DFT results

Calculations on TlI (space group Fm-3m, no. 225) with r2SCAN+rVV10 yield a volumetric mass density of 6.51 g cm⁻³, a decomposition energy ΔEd (compound minus competing phases) of 18 meV per atom and a cohesion energy of 2.59 eV atom⁻¹. In experiments on TlI (Cmcm), the density is 7.1 g/cm³ (298 K) and the cohesive energy is 2.1 eV per atom.